Simulation summary

| Formula | Symmetry | Case | measured | Functional | Remark | Result |
|---|---|---|---|---|---|---|
| (110) B2 TmTl surface | - | TmTl termination above TmTl | - | DFT (r2SCAN) | - | work function Φ 3.81 eV |
| In2 Ni9 Zr1 | R-3m | In–Zr antisite pair, charge: 0 | - | DFT (r2SCAN) | - | E_f (close antisite pair) 0.46 eV |
| (121) thulium orthoferrite surface | Pnma | O termination above 2 O, O and O | - | r2SCAN+U | - | surface energy σ 1.40 J/m2 |
| baddeleyite-type NbON | P21/c | N on O's site | - | r2SCAN with HSE06 band edges | - | charge-state transition level (0/-1) referenced to the VBM 0.85 eV; charge-state transition level (0/-1) under the CBM 1.92 eV |
| Pt2NiGe | Fmmm | (111) surface, ending in Ni over PtGe | - | DFT (r2SCAN) | - | surface energy σ 1.47 J/m2 |
| (001) Cs1 O1 S2 V2 surface | P4/mmm | a half layer of Cs termination above S | - | DFT (r2SCAN) | The work function lies outside the usual range, so it may be wrong | displacement of surface cesium atoms away from the middle of the slab -0.39 angstrom |
| (310) cubic perovskite lead(II) titanate surface | - | a half layer of O termination above PbTiO, from the bulk band edges | PbTiO3 (P4mm): ionisation energy = 6.9 eV (valence band maximum relative to vacuum) | hybrid DFT (HSE06) | - | E_vac − E_VBM 5.81 eV |
| (110) potassamide surface | P2_1/m | H termination above H and KN, from the bulk band edges | - | hybrid DFT (HSE06) | - | E_vac − E_VBM 3.72 eV |